First-principles data

Compound	Symmetry	Method	Lowest optical phonon frequency at Γ (imaginary shown as negative) [cm-1]
FeSi2	Fm-3m	AM05	317.8